Simulation summary

Ga5AlP4As2 [No. 156] by DFT-r2SCAN → average electron effective mass 0.24 m_e
hexagonal diamond silicon by GFN1-xTB (tight binding) (remark: doubtful) → average electron effective mass 0.34 m_e; vs experiment: Si (phase not stated): electron mass 0.19 m_e (smallest effective mass)
half-Heusler ScPtSb [No. 216] by revPBE → average electron effective mass 1.16 m_e
Sr2TiSnO6 [No. 83], -1.5% biaxial strain in the (110) plane by DFT-PBE → average electron effective mass 0.46 m_e
ScPb2TaO6 [No. 38] by DFT-PBEsol (remark: doubtful) → average electron effective mass 0.87 m_e
Ga5AlP5As [No. 8], +0.5% biaxial strain in the (001) plane by DFT (LDA) (remark: doubtful) → average electron effective mass 0.24 m_e
M'-yttrium tantalate, at 2.5 GPa by BLYP → average electron effective mass 1.87 m_e
PbSc2ZrO6 [No. 155] by DFT-r2SCAN → average electron effective mass 0.76 m_e
TiSiC2 [No. 156], +3% biaxial strain in the (0001) plane by DFT-PBEsol (remark: doubtful) → average electron effective mass 0.84 m_e
InGaAlN3 [Cm] by DFT-PBE → average electron effective mass 0.16 m_e
ZnAlGaSe4 [I-4] by DFT-PBEsol → average electron effective mass 0.16 m_e
sodium indate [No. 166], +2% uniaxial strain along [11-20] by revPBE+D3(BJ) → average electron effective mass 0.29 m_e